Q: What does DD-PBE0 on HSE06 geometries give for the complex formed by a Li-for-Al substitution and an Y-for-Al substitution (Li_Al–Y_Al) in wurtzite AlN in P6₃mc (charge -1, spin 1/2, about Cs symmetry, nucleus: Al with 4 N at 1.84 to 1.91 Å, 4.67 Å from the atom with the most spin, mean of 2 alike)?
A: The ²⁷Al quadrupolar coupling constant is -3.83 MHz and the atomic spin population (Voronoi partitioning) is 0.003 electrons.

Task: estimate the TASK result for interstitial H near the interface of SiO2 on Si(001) (model 2) (1.4 Å into the Si from interface 1, bonded to 2 Si at charge +1, bonded to 1 Si at charge -1) (remark: one site in one model; includes a wider rearrangement of the stack; the same calculation in HSE06 missed its lab check).
Answer: energy of the +1/0 charge transition level above the valence-band maximum of silicon 0.29 eV and energy of the 0/-1 charge transition level above the valence-band maximum of silicon 0.79 eV